crystal	symmetry	system	functional	remark	result
Si<sub>2</sub>N<sub>2</sub>O	Cmc2<sub>1</sub>	Al substitutional on Si, net spin 2 μB at charge +1 and 1 μB at charge 0	HSE06	such energies were too low in their lab check	vertical emission energy for radiative capture of an electron by the defect in charge state +1 5.63 eV; vertical optical transition energy for hole ionization at q = +1 0.96 eV
m-HfO<sub>2</sub>	-	Re substitutional on Hf, net spin 0 μB at charge -3 and 1 μB at charge -4, in a metastable form at charge -3	HISS	one charge is never the lowest (negative U); a lower electronic state was found; the host also self-traps holes; such values missed their lab check	vertical emission energy for radiative hole capture at charge state -4 3.94 eV; vertical optical transition energy for hole ionization at q = -3 6.07 eV
β-Ga<sub>2</sub>O<sub>3</sub>	C2/m	C interstitial, net spin 1 μB at charge +3 and 0 μB at charge +2, in a metastable form at charge +2	HISS	one charge is never the lowest (negative U); a lower electronic state was found; the host also self-traps holes; such values missed their lab check	vertical emission energy for radiative hole capture at charge state +2 0.49 eV; vertical optical transition energy for hole ionization at q = +3 5.36 eV
monoclinic ZrO2	P21/c	Os on Zr's site, net spin 1 μB at charge -3 and 0 μB at charge -4, in a metastable form at charge -3	HSE06	one charge is never the lowest (negative U); such energies were too low in their lab check	vertical emission energy for radiative capture of an electron by the defect in charge state -3 0.26 eV; optical ionization energy (vertical) for electron detrapping from charge -4 2.04 eV
alpha-Al<sub>2</sub>O<sub>3</sub>	R-3c	Os substitutional on Al, net spin 3 μB at charge +2 and 2 μB at charge +1	DD-r²SCAN	such values missed their lab check	vertical emission energy for radiative capture of an electron by the defect in charge state +2 5.86 eV; optical ionization energy (vertical) for electron detrapping from charge +1 8.09 eV; vertical emission energy for radiative hole capture at charge state +1 2.06 eV; vertical optical transition energy for hole ionization at q = +2 4.29 eV
β-Si<sub>3</sub>N<sub>4</sub>	-	Zr substitutional on Si, net spin 0 μB at charge 0 and 1 μB at charge -1	HSE06	such energies were too low in their lab check	vertical emission energy for radiative capture of an electron by the defect in charge state 0 0.52 eV; optical ionization energy (vertical) for electron detrapping from charge -1 2.19 eV; vertical emission energy for radiative hole capture at charge state -1 3.58 eV; vertical optical transition energy for hole ionization at q = 0 5.25 eV
diamond cubic Si	-	substitutional Te, net spin 0 μB at charge +2 and 1 μB at charge +1	HSE06	such energies were too low in their lab check	vertical emission energy for radiative capture of an electron by the defect in charge state +2 0.38 eV; optical ionization energy (vertical) for electron detrapping from charge +1 0.43 eV; vertical emission energy for radiative hole capture at charge state +1 0.70 eV; vertical optical transition energy for hole ionization at q = +2 0.76 eV
low quartz (SiO<sub>2</sub>)	-	As substitutional on O, net spin 0 μB at charge +1 and 1 μB at charge 0	HSE06	the spin is unsure; a lower state was found; such energies were too low in their lab check	vertical emission energy for radiative capture of an electron by the defect in charge state +1 4.09 eV; optical ionization energy (vertical) for electron detrapping from charge 0 6.22 eV; vertical emission energy for radiative hole capture at charge state 0 1.60 eV; vertical optical transition energy for hole ionization at q = +1 3.74 eV
ZnGaInO<sub>4</sub>	P2/m	vacancy on the O sublattice adjacent to an Al substitutional on Zn, with its cations ordered, on the O site with 2 Ga + 2 Zn neighbours at a mean 2.03 Å, net spin 1 μB at charge +2 and 0 μB at charge +1, in a metastable form at charge +2	HSE06	one charge is never the lowest (negative U); the pair isn't bound at some charges; such energies were too low in their lab check	vertical emission energy for radiative capture of an electron by the defect in charge state +2 0.28 eV; optical ionization energy (vertical) for electron detrapping from charge +1 2.72 eV; vertical emission energy for radiative hole capture at charge state +1 0.30 eV; vertical optical transition energy for hole ionization at q = +2 2.74 eV
4H-SiC	-	Cd substitutional on Si, on the hexagonal site of Si, net spin 2 μB at charge 0 and 1 μB at charge -1	HISS	such values missed their lab check	vertical emission energy for radiative capture of an electron by the defect in charge state 0 2.13 eV; optical ionization energy (vertical) for electron detrapping from charge -1 2.87 eV; vertical emission energy for radiative hole capture at charge state -1 0.81 eV; vertical optical transition energy for hole ionization at q = 0 1.55 eV
sphalerite (ZnS)	-	Sn substitutional on Zn, net spin 0 μB at charge +2 and 1 μB at charge +1	HISS	such values missed their lab check	vertical emission energy for radiative capture of an electron by the defect in charge state +2 1.06 eV; optical ionization energy (vertical) for electron detrapping from charge +1 2.69 eV; vertical emission energy for radiative hole capture at charge state +1 1.24 eV; vertical optical transition energy for hole ionization at q = +2 2.86 eV
ordered Hf<sub>0.5</sub>Zr<sub>0.5</sub>O<sub>2</sub>	Pc	Pt substitutional on Hf, net spin 1 μB at charge -1 and 0 μB at charge -2, in a metastable form at charge -2	r²SCAN	the host also self-traps holes; such energies were too low in their lab check	vertical emission energy for radiative hole capture at charge state -2 1.08 eV; vertical optical transition energy for hole ionization at q = -1 3.74 eV
wurtzite GaN	P6<sub>3</sub>mc	Si substitutional on N, net spin 1 μB at charge +2 and 2 μB at charge +1, in a metastable form at charge +2	r²SCAN	one charge is never the lowest (negative U); the same atoms are lower as another defect; such energies were too low in their lab check	vertical emission energy for radiative capture of an electron by the defect in charge state +2 1.89 eV; vertical optical transition energy for hole ionization at q = +2 0.48 eV